Computed values

When Ir₃Rh₃Pt₂Al₈ (C2/m, no. 12) is calculated with DFT-HSE06 (remark: doubtful: it includes the strain energy of another functional's geometry), the energy relative to the Fmm2 order with 57% unlike pairs is -4.998 meV/atom.